DFT results

- ZnF2(110) with one added ZnF2 unit, added Zn atom (originally bonded to 5 F) carrying 1 Me2amd (the surface has 1 F fewer; Me2amd = N,N'-dimethylacetamidinate), 1.65 nm² cell: r2SCAN+rVV10 Bader charge on Zn 1.39 e, Σq_Bader over the ligands -0.37 e, distance the Zn atom is displaced outwards -0.04 Å, minimum Zn-surface bond length 1.92 Å, remaining surface coordination of the Zn atom, ligands excluded 4